{"compound": "AgSbTeSe", "space_group": "I-4m2", "method": "DFT (PBEsol)", "remark": "doubtful: the cell and its end members may not have kept one structure", "energy of mixing from AgSbTe2 and AgSbSe2 in the P4/mmm structure [meV/atom]": 17.72}